First-principles data

ordered Ge0.25Si0.75C [Pmn21, No. 31], temperature: 300, grain: 20 by DFT (r2SCAN) => maximum directional lattice thermal conductivity at room temperature from the Boltzmann transport equation with r2SCAN 207.91 W m-1 K-1, isotopically pure average lattice thermal conductivity at room temperature (r2SCAN, BTE) 235.13 W m-1 K-1, four-phonon contribution to the total scattering rate of heat-carrying phonons at room temperature (BTE, r2SCAN) 1.0 %, κ-weighted median phonon MFP (r2SCAN, BTE, 300 K) 1017.6 nm, lattice thermal conductivity along the a axis at room temperature from the Boltzmann transport equation with r2SCAN 199.80 W m-1 K-1, phonon thermal conductivity along b at room temperature from r²SCAN Boltzmann transport calculations 185.00 W m-1 K-1
KCaCu2H6 [Fm-3m, No. 225] by DFT (r2SCAN) => magnetization M 0.0 μB per atom
Ba8O7 [P4/mmm] by r²SCAN+rVV10 => heat of formation -2.6 eV per atom
La2GaSbO7 [Imma, No. 74] by DFT (r2SCAN) => magnetization M 0.0 μB per atom
θ-CuGa2, spin-orbit: if heavy by DFT (r2SCAN) => r2SCAN electron-phonon resistivity at room temperature in the lowest-resistivity direction, including any SOC correction 6.56 μΩ·cm, ρ_max/ρ_min over directions (r2SCAN, SOC-corrected where applicable) 1.45, Ziman resistivity ρ_e-ph at T = 77 K (r²SCAN plus SOC correction, if any) 1.30 μΩ·cm, r2SCAN phonon-limited temperature coefficient of resistivity α at room temperature with any correction for spin-orbit coupling 0.354 % per K, Drude momentum relaxation time of electrons at room temperature in r2SCAN, with any spin-orbit coupling correction included 10.7 fs, r²SCAN intraband plasma frequency with spin-orbit coupling correction, if any 7.91 eV
AgCuCdAlSe4 [I-4] by r²SCAN+rVV10 => calculated bandgap energy 0.0 eV
CuHg2GaTe4 [I-42m], temperature: 300 by Boltzmann equation in r²SCAN+rVV10 => mode-averaged phonon linewidth normalized by frequency at room temperature in r2SCAN with van der Waals corrections 4.0 %, off-diagonal share of the lattice thermal conductivity at room temperature from r2SCAN Boltzmann transport 5.90 %
Sc3Mg7N2 [P-3m1] by DFT (r2SCAN) => electron-phonon resistivity at 300 K 15 μΩ·cm